With RPBE, we obtain for Ag grain boundary diffusion along the Σ9 (221)[11̄0] symmetric tilt boundary in fcc Au (remark: the same calculation in r2SCAN missed its lab check; may depend on the cell's width) an Ag interstitial(cy) migration barrier along [11̄0] of 0.42 eV.